Calculated properties

| formula | symmetry | case | method | remark | result |
|---|---|---|---|---|---|
| Ni2Ag2In5Bi | No. 156 | at 0.5 gigapascals | DFT-r2SCAN | - | density of states N(E) averaged over approximately E_F ± 0.2 eV 0.454 states/eV per atom |
| Cr3Au | No. 223 | at the lattice parameters of V3Au | LDA (VWN) | - | density of states N(E) averaged over approximately E_F ± 0.2 eV 1.347 states/eV per atom; largest local spin magnetic moment μ_spin 0.000 μB |
| Ti3Hf3C4 | No. 156 | - | DFT-r2SCAN | - | density of states N(E) averaged over approximately E_F ± 0.2 eV 0.360 states/eV per atom |
| A15 triniobium tin | - | under biaxial strain of -3% in the (110) plane | optB86b-vdW | doubtful: the cells may differ in a second way, such as a distortion that only some of them made, so their differences needn't come from the stated change | density of states N(E) averaged over approximately E_F ± 0.2 eV 1.179 states/eV per atom |
| Nb2MoO6 | No. 162 | - | BLYP+SOC | - | density of states N(E) averaged over approximately E_F ± 0.2 eV 0.719 states/eV per atom |
| Sn3Ge2Si3 | No. 156 | at 1 gigapascals | DFT-HSE06 | - | density of states N(E) averaged over approximately E_F ± 0.2 eV 0.114 states/eV per atom |
| Nb3Co2Cu | No. 123 | - | DFT-HSE06 | - | density of states N(E) averaged over approximately E_F ± 0.2 eV 0.646 states/eV per atom |
| NaMg5 | No. 191 | - | vdW-DF3-opt2 | - | density of states N(E) averaged over approximately E_F ± 0.2 eV 0.414 states/eV per atom; G_H 16.40 GPa; Hill-averaged Young's modulus 40.48 GPa; second-order elastic constant C11 43.40 GPa; second-order elastic constant C12 13.90 GPa; second-order elastic constant C13 14.23 GPa |
| CaCo2O3 | No. 65 | - | r²SCAN+rVV10 | - | density of states N(E) averaged over approximately E_F ± 0.2 eV 0.422 states/eV per atom; spin polarisation near the Fermi level -39.40 %; largest local spin magnetic moment μ_spin 1.645 μB |
| Co4Cu | I4/m | - | MVS | - | density of states N(E) averaged over approximately E_F ± 0.2 eV 0.860 states/eV per atom; spin polarisation near the Fermi level -71.28 %; largest local spin magnetic moment μ_spin 1.881 μB |
| MnNiGe4 | No. 123 | - | WC | - | density of states N(E) averaged over approximately E_F ± 0.2 eV 0.502 states/eV per atom; spin polarisation near the Fermi level -10.40 %; largest local spin magnetic moment μ_spin 3.063 μB |
| ScCr4C4 | No. 87 | at 2 gigapascals | DFT (LDA) | - | density of states N(E) averaged over approximately E_F ± 0.2 eV 0.786 states/eV per atom |